Simulation summary

Formula & System & Theory & Remark & Doping energy per Be atom, wurtzite BeO source and m-HfO$_2$ sink [eV per Be] \\
\hline
slab model of the orthorhombic Pca21 Hf$_{0.5}$Zr$_{0.5}$O$_2$ (100) surface (free-standing, 6 cation layers) & polar axis c, Hf and Zr in alternate planes, 1×2 cell, bare, doped with 1 Be for Hf and 1 O vacancy per 51 Å² cell, dopants in the middle layers & PBEsol on r2SCAN+rVV10 geometries & not checked against measurements; the doped film is only metastable; includes a rearrangement of a face & 2.910 \\